Computed values

formula & symmetry & functional & result \\
\hline
Mg14ZnMnO16 & P4/mmm & r2SCAN+U & electron mass (in the ab plane) 0.38 m_e; electron mass (along c) 0.37 m_e \\
Ba$_{4}$Zn$_{3}$F$_{14}$ & P-62m & DFT (r2SCAN) & electron mass (in the ab plane) 0.58 m_e; electron mass (along c) 0.64 m_e \\
PbCu$_{2}$(SeO$_{3}$)$_{2}$Br$_{2}$ & Cmcm & DFT (r2SCAN) & electron mass (along a) 1.1 m_e; electron mass (along b) 6.5 m_e; electron mass (along c) 15 m_e \\
NpI$_{2}$Cl$_{5}$ & P-1 & r2SCAN+rVV10 & electron mass (at 8° from [101]) 0.28 m_e; electron mass (along [110]) 2.1 m_e \\
Ca$_{2}$Mn$_{2}$Si$_{4}$O$_{11}$(OH)$_{4}$·2H$_{2}$O & C2 & r2SCAN+U & electron mass (along b) 4.5 m_e \\
RaSbO$_{2}$Br & Cmcm & DFT (r2SCAN) & electron mass (along c) 0.50 m_e; electron mass (along a) 0.90 m_e; electron mass (along b) 1.5 m_e \\
Sc$_{2}$S$_{3}$ & R-3m & r2SCAN+rVV10 & electron mass (in the ab plane) 0.76 m_e; electron mass (along c) 1.2 m_e \\
PbAl$_{4}$O$_{7}$ & Pmn2$_{1}$ & DFT (r2SCAN) & electron mass (along c) 0.63 m_e; electron mass (along a) 0.67 m_e; electron mass (along b) 0.69 m_e \\
Cs$_{2}$Rb$_{5}$Au$_{3}$O$_{2}$ & I4/mmm & DFT (r2SCAN) & electron mass (in the ab plane) 0.39 m_e \\
Ca$_{2}$AmSbO$_{6}$ & Pc & DFT (r2SCAN) & electron mass (at 8° from the normal to the ab plane) 5.3 m_e; electron mass (along b) 16 m_e; electron mass (at 8° from a) 21 m_e \\
Sr$_{3}$CoN$_{3}$ & P6$_{3}$/m & DFT (r2SCAN) & electron mass (in the ab plane) 0.32 m_e; electron mass (along c) 1.6 m_e \\
Cs$_{3}$Pb$_{2}$Br$_{3}$Cl$_{4}$ & Immm & r2SCAN+rVV10 & electron mass (along b) 0.11 m_e; electron mass (along a) 0.94 m_e \\